Relaxed structures from a DFT study of Rh(cyclo[CH2CHCHCHCHCH]) adsorbed on Rh(100)

They can include metastable forms and reference structures, such as a clean host or a free molecule. Learned potentials proposed many of the starting structures, and made any amorphous part.

A slab (C6H7Rh81), relaxed in rev-vdW-DF2 with the first 48 atoms held:
94
Lattice="10.7803 0 0 0 10.7803 0 0 0 25" pbc="T T F"
Rh 0 0 6
Rh 2.695 0 6
Rh 5.39 0 6
Rh 8.085 0 6
Rh 0 2.695 6
Rh 2.695 2.695 6
Rh 5.39 2.695 6
Rh 8.085 2.695 6
Rh 0 5.39 6
Rh 2.695 5.39 6
Rh 5.39 5.39 6
Rh 8.085 5.39 6
Rh 0 8.085 6
Rh 2.695 8.085 6
Rh 5.39 8.085 6
Rh 8.085 8.085 6
Rh 1.347 1.347 7.906
Rh 4.043 1.347 7.906
Rh 6.738 1.347 7.906
Rh 9.433 1.347 7.906
Rh 1.347 4.043 7.906
Rh 4.043 4.043 7.906
Rh 6.738 4.043 7.906
Rh 9.433 4.043 7.906
Rh 1.347 6.738 7.906
Rh 4.043 6.738 7.906
Rh 6.738 6.738 7.906
Rh 9.433 6.738 7.906
Rh 1.347 9.433 7.906
Rh 4.043 9.433 7.906
Rh 6.738 9.433 7.906
Rh 9.433 9.433 7.906
Rh 0 0 9.811
Rh 2.695 0 9.811
Rh 5.39 0 9.811
Rh 8.085 0 9.811
Rh 0 2.695 9.811
Rh 2.695 2.695 9.811
Rh 5.39 2.695 9.811
Rh 8.085 2.695 9.811
Rh 0 5.39 9.811
Rh 2.695 5.39 9.811
Rh 5.39 5.39 9.811
Rh 8.085 5.39 9.811
Rh 0 8.085 9.811
Rh 2.695 8.085 9.811
Rh 5.39 8.085 9.811
Rh 8.085 8.085 9.811
Rh 1.347 1.348 11.721
Rh 4.035 1.343 11.713
Rh 6.73 1.35 11.723
Rh 9.43 1.356 11.724
Rh 4.04 4.037 11.726
Rh 6.741 4.047 11.739
Rh 9.44 4.047 11.743
Rh 1.348 4.051 11.741
Rh 1.345 6.735 11.749
Rh 4.053 6.734 11.733
Rh 9.428 6.733 11.747
Rh 1.341 9.421 11.736
Rh 4.038 9.433 11.722
Rh 6.735 9.44 11.732
Rh 9.439 9.437 11.734
Rh 6.748 6.743 11.752
Rh 0.007 0.023 13.542
Rh 5.375 0.004 13.547
Rh 8.081 0.024 13.539
Rh 0.004 2.68 13.547
Rh 2.694 2.684 13.55
Rh 5.357 2.671 13.604
Rh 8.101 2.667 13.585
Rh -0.001 5.389 13.625
Rh 2.723 5.388 13.552
Rh 5.377 5.401 13.592
Rh 0.011 8.118 13.649
Rh 2.719 8.089 13.551
Rh 5.381 8.094 13.55
Rh 8.102 8.129 13.602
Rh 2.692 10.777 13.552
Rh 8.129 5.448 13.687
Rh 6.729 3.974 15.236
C 8.623 5.661 15.733
C 10.103 5.685 15.655
C 10.769 6.972 15.703
C 8.563 8.167 15.671
C 10.031 8.201 15.676
H 1.029 6.99 16.034
H 8.104 9.099 16.03
H 10.527 9.107 16.043
H 10.642 4.833 16.089
H 6.884 6.889 16.184
H 8.309 4.739 16.311
C 7.978 6.917 16.304
H 8.18 6.95 17.401

A slab (C6H7Rh81), relaxed in rev-vdW-DF2 with the first 48 atoms held:
94
Lattice="10.7803 0 0 0 10.7803 0 0 0 25" pbc="T T F"
Rh 0 0 6
Rh 2.695 0 6
Rh 5.39 0 6
Rh 8.085 0 6
Rh 0 2.695 6
Rh 2.695 2.695 6
Rh 5.39 2.695 6
Rh 8.085 2.695 6
Rh 0 5.39 6
Rh 2.695 5.39 6
Rh 5.39 5.39 6
Rh 8.085 5.39 6
Rh 0 8.085 6
Rh 2.695 8.085 6
Rh 5.39 8.085 6
Rh 8.085 8.085 6
Rh 1.347 1.347 7.906
Rh 4.043 1.347 7.906
Rh 6.738 1.347 7.906
Rh 9.433 1.347 7.906
Rh 1.347 4.043 7.906
Rh 4.043 4.043 7.906
Rh 6.738 4.043 7.906
Rh 9.433 4.043 7.906
Rh 1.347 6.738 7.906
Rh 4.043 6.738 7.906
Rh 6.738 6.738 7.906
Rh 9.433 6.738 7.906
Rh 1.347 9.433 7.906
Rh 4.043 9.433 7.906
Rh 6.738 9.433 7.906
Rh 9.433 9.433 7.906
Rh 0 0 9.811
Rh 2.695 0 9.811
Rh 5.39 0 9.811
Rh 8.085 0 9.811
Rh 0 2.695 9.811
Rh 2.695 2.695 9.811
Rh 5.39 2.695 9.811
Rh 8.085 2.695 9.811
Rh 0 5.39 9.811
Rh 2.695 5.39 9.811
Rh 5.39 5.39 9.811
Rh 8.085 5.39 9.811
Rh 0 8.085 9.811
Rh 2.695 8.085 9.811
Rh 5.39 8.085 9.811
Rh 8.085 8.085 9.811
Rh 6.739 1.35 11.732
Rh 9.447 1.351 11.731
Rh 1.346 4.033 11.746
Rh 6.738 4.046 11.749
Rh 9.431 4.045 11.72
Rh 1.347 6.75 11.717
Rh 6.73 6.733 11.738
Rh 9.423 6.75 11.715
Rh 1.346 9.44 11.722
Rh 4.045 9.427 11.723
Rh 6.738 9.429 11.722
Rh 9.433 9.437 11.716
Rh 1.364 1.352 11.752
Rh 4.039 1.36 11.755
Rh 4.039 4.033 11.757
Rh 4.042 6.716 11.752
Rh 8.129 2.686 13.536
Rh 8.098 5.408 13.541
Rh 2.695 8.091 13.546
Rh 10.772 8.095 13.544
Rh 5.402 10.747 13.54
Rh 5.435 2.66 13.639
Rh 10.776 2.664 13.589
Rh 2.668 5.418 13.572
Rh 10.75 5.453 13.559
Rh 5.392 8.084 13.555
Rh 8.081 8.092 13.552
Rh 2.7 10.746 13.552
Rh 8.088 10.775 13.551
Rh 10.775 10.774 13.553
Rh 2.759 2.63 13.747
Rh 5.358 5.377 13.653
Rh 1.182 4.1 15.274
C 4.988 2.443 15.722
C 5.804 3.617 15.666
C 5.22 4.946 15.738
C 3.535 2.56 15.832
H 6.879 3.516 15.845
H 5.443 1.496 16.032
H 5.919 5.721 16.085
H 3.025 1.65 16.169
C 2.959 3.824 16.28
H 3.364 5.968 16.257
C 3.884 5.018 16.468
H 2.248 3.697 17.142
H 4.128 5.062 17.554

A slab (C6H7Rh81), relaxed in rev-vdW-DF2 with the first 48 atoms held:
94
Lattice="10.7803 0 0 0 10.7803 0 0 0 25" pbc="T T F"
Rh 0 0 6
Rh 2.695 0 6
Rh 5.39 0 6
Rh 8.085 0 6
Rh 0 2.695 6
Rh 2.695 2.695 6
Rh 5.39 2.695 6
Rh 8.085 2.695 6
Rh 0 5.39 6
Rh 2.695 5.39 6
Rh 5.39 5.39 6
Rh 8.085 5.39 6
Rh 0 8.085 6
Rh 2.695 8.085 6
Rh 5.39 8.085 6
Rh 8.085 8.085 6
Rh 1.347 1.347 7.906
Rh 4.043 1.347 7.906
Rh 6.738 1.347 7.906
Rh 9.433 1.347 7.906
Rh 1.347 4.043 7.906
Rh 4.043 4.043 7.906
Rh 6.738 4.043 7.906
Rh 9.433 4.043 7.906
Rh 1.347 6.738 7.906
Rh 4.043 6.738 7.906
Rh 6.738 6.738 7.906
Rh 9.433 6.738 7.906
Rh 1.347 9.433 7.906
Rh 4.043 9.433 7.906
Rh 6.738 9.433 7.906
Rh 9.433 9.433 7.906
Rh 0 0 9.811
Rh 2.695 0 9.811
Rh 5.39 0 9.811
Rh 8.085 0 9.811
Rh 0 2.695 9.811
Rh 2.695 2.695 9.811
Rh 5.39 2.695 9.811
Rh 8.085 2.695 9.811
Rh 0 5.39 9.811
Rh 2.695 5.39 9.811
Rh 5.39 5.39 9.811
Rh 8.085 5.39 9.811
Rh 0 8.085 9.811
Rh 2.695 8.085 9.811
Rh 5.39 8.085 9.811
Rh 8.085 8.085 9.811
Rh 4.035 1.348 11.737
Rh 6.727 1.342 11.728
Rh 9.435 1.344 11.727
Rh 1.346 4.044 11.741
Rh 4.036 4.046 11.73
Rh 6.738 4.043 11.723
Rh 9.421 4.029 11.709
Rh 1.352 6.743 11.746
Rh 4.045 6.738 11.732
Rh 6.74 6.737 11.727
Rh 9.437 6.728 11.725
Rh 1.358 9.435 11.749
Rh 4.043 9.433 11.746
Rh 6.737 9.433 11.727
Rh 9.44 9.432 11.73
Rh 1.359 1.334 11.751
Rh 8.081 0 13.55
Rh 5.391 2.708 13.55
Rh 10.767 2.708 13.55
Rh 5.394 5.369 13.546
Rh 8.101 8.087 13.544
Rh 5.419 0.035 13.565
Rh 10.754 0.002 13.557
Rh 2.694 2.707 13.556
Rh 8.083 2.692 13.552
Rh 2.7 5.386 13.594
Rh 8.094 5.38 13.55
Rh 10.778 5.377 13.605
Rh 5.46 8.052 13.569
Rh 10.748 8.094 13.568
Rh 2.649 0.017 13.72
Rh 2.793 8.109 13.652
Rh 1.267 6.887 15.308
C 3.809 8.587 15.499
C 3.703 10.056 15.52
H 4.864 8.219 15.586
H 4.645 10.625 15.67
H 0.415 9.937 15.847
C 2.466 10.676 15.863
H 2.507 0.938 16.194
C 2.889 7.832 16.37
C 1.336 9.864 16.477
C 1.663 8.414 16.783
H 3.301 6.965 16.901
H 1.049 10.358 17.424
H 1.181 8.017 17.684

A slab (C6H7Rh81), relaxed in rev-vdW-DF2 with the first 48 atoms held:
94
Lattice="10.7803 0 0 0 10.7803 0 0 0 25" pbc="T T F"
Rh 0 0 6
Rh 2.695 0 6
Rh 5.39 0 6
Rh 8.085 0 6
Rh 0 2.695 6
Rh 2.695 2.695 6
Rh 5.39 2.695 6
Rh 8.085 2.695 6
Rh 0 5.39 6
Rh 2.695 5.39 6
Rh 5.39 5.39 6
Rh 8.085 5.39 6
Rh 0 8.085 6
Rh 2.695 8.085 6
Rh 5.39 8.085 6
Rh 8.085 8.085 6
Rh 1.347 1.347 7.906
Rh 4.043 1.347 7.906
Rh 6.738 1.347 7.906
Rh 9.433 1.347 7.906
Rh 1.347 4.043 7.906
Rh 4.043 4.043 7.906
Rh 6.738 4.043 7.906
Rh 9.433 4.043 7.906
Rh 1.347 6.738 7.906
Rh 4.043 6.738 7.906
Rh 6.738 6.738 7.906
Rh 9.433 6.738 7.906
Rh 1.347 9.433 7.906
Rh 4.043 9.433 7.906
Rh 6.738 9.433 7.906
Rh 9.433 9.433 7.906
Rh 0 0 9.811
Rh 2.695 0 9.811
Rh 5.39 0 9.811
Rh 8.085 0 9.811
Rh 0 2.695 9.811
Rh 2.695 2.695 9.811
Rh 5.39 2.695 9.811
Rh 8.085 2.695 9.811
Rh 0 5.39 9.811
Rh 2.695 5.39 9.811
Rh 5.39 5.39 9.811
Rh 8.085 5.39 9.811
Rh 0 8.085 9.811
Rh 2.695 8.085 9.811
Rh 5.39 8.085 9.811
Rh 8.085 8.085 9.811
Rh 4.045 1.339 11.724
Rh 6.74 1.34 11.723
Rh 1.343 1.352 11.726
Rh 9.434 1.351 11.725
Rh 4.031 4.046 11.747
Rh 6.745 4.036 11.727
Rh 9.441 4.04 11.725
Rh 4.033 6.737 11.744
Rh 6.746 6.742 11.734
Rh 9.441 6.734 11.735
Rh 1.338 9.438 11.717
Rh 4.046 9.419 11.744
Rh 6.723 9.423 11.745
Rh 9.41 9.449 11.707
Rh 1.359 4.051 11.752
Rh 1.349 6.727 11.752
Rh 2.695 0.004 13.542
Rh 2.698 2.659 13.549
Rh 5.405 2.667 13.541
Rh 5.41 5.396 13.546
Rh 8.114 5.383 13.544
Rh 8.092 8.096 13.549
Rh 10.77 10.779 13.546
Rh 5.392 -0.001 13.561
Rh 8.081 0.003 13.554
Rh 8.086 2.694 13.552
Rh 10.775 2.699 13.555
Rh 0.001 5.377 13.6
Rh 2.679 8.133 13.561
Rh 10.737 8.11 13.576
Rh 5.347 8.046 13.671
Rh 2.777 5.289 13.79
Rh 1.417 6.903 15.278
C 5.077 5.833 15.587
C 5.145 7.295 15.702
C 3.794 5.136 15.773
H 3.877 4.053 15.918
H 5.974 5.274 15.905
H 6.157 7.632 15.981
H 3.81 8.979 16.155
C 2.76 5.788 16.565
C 4.076 7.986 16.555
C 2.831 7.175 16.851
H 2.069 5.141 17.117
H 4.55 8.203 17.538
H 2.237 7.556 17.692

A slab (C6H7Rh81), relaxed in rev-vdW-DF2 with the first 48 atoms held:
94
Lattice="10.7803 0 0 0 10.7803 0 0 0 25" pbc="T T F"
Rh 0 0 6
Rh 2.695 0 6
Rh 5.39 0 6
Rh 8.085 0 6
Rh 0 2.695 6
Rh 2.695 2.695 6
Rh 5.39 2.695 6
Rh 8.085 2.695 6
Rh 0 5.39 6
Rh 2.695 5.39 6
Rh 5.39 5.39 6
Rh 8.085 5.39 6
Rh 0 8.085 6
Rh 2.695 8.085 6
Rh 5.39 8.085 6
Rh 8.085 8.085 6
Rh 1.347 1.347 7.906
Rh 4.043 1.347 7.906
Rh 6.738 1.347 7.906
Rh 9.433 1.347 7.906
Rh 1.347 4.043 7.906
Rh 4.043 4.043 7.906
Rh 6.738 4.043 7.906
Rh 9.433 4.043 7.906
Rh 1.347 6.738 7.906
Rh 4.043 6.738 7.906
Rh 6.738 6.738 7.906
Rh 9.433 6.738 7.906
Rh 1.347 9.433 7.906
Rh 4.043 9.433 7.906
Rh 6.738 9.433 7.906
Rh 9.433 9.433 7.906
Rh 0 0 9.811
Rh 2.695 0 9.811
Rh 5.39 0 9.811
Rh 8.085 0 9.811
Rh 0 2.695 9.811
Rh 2.695 2.695 9.811
Rh 5.39 2.695 9.811
Rh 8.085 2.695 9.811
Rh 0 5.39 9.811
Rh 2.695 5.39 9.811
Rh 5.39 5.39 9.811
Rh 8.085 5.39 9.811
Rh 0 8.085 9.811
Rh 2.695 8.085 9.811
Rh 5.39 8.085 9.811
Rh 8.085 8.085 9.811
Rh 1.352 1.347 11.716
Rh 4.046 1.333 11.731
Rh 6.74 1.349 11.72
Rh 9.445 1.357 11.715
Rh 1.344 4.042 11.722
Rh 4.045 4.041 11.732
Rh 6.741 4.043 11.748
Rh 9.428 4.05 11.738
Rh 1.342 6.736 11.723
Rh 1.355 9.434 11.722
Rh 6.728 9.434 11.746
Rh 9.445 9.434 11.717
Rh 4.055 6.741 11.755
Rh 6.728 6.741 11.757
Rh 9.411 6.738 11.752
Rh 4.048 9.416 11.752
Rh 0.01 0.008 13.544
Rh 5.381 2.652 13.536
Rh 8.104 2.683 13.541
Rh 2.663 5.378 13.54
Rh 0.005 8.085 13.546
Rh 2.689 0.005 13.553
Rh 5.36 0.004 13.589
Rh 8.148 0.029 13.559
Rh 0.007 2.699 13.552
Rh 2.69 2.692 13.551
Rh 5.356 5.346 13.639
Rh -0.001 5.388 13.555
Rh 2.661 8.08 13.552
Rh 8.113 8.111 13.572
Rh 8.073 5.422 13.652
Rh 5.325 8.021 13.747
Rh 6.796 9.598 15.274
C 6.321 4.974 15.665
C 7.65 5.561 15.737
C 5.146 5.787 15.722
H 6.224 3.898 15.842
C 5.259 7.24 15.832
H 4.2 5.33 16.034
H 8.426 4.863 16.085
H 4.349 7.749 16.17
H 8.668 7.419 16.255
C 6.523 7.819 16.278
C 7.719 6.898 16.466
H 6.396 8.532 17.139
H 7.764 6.653 17.552
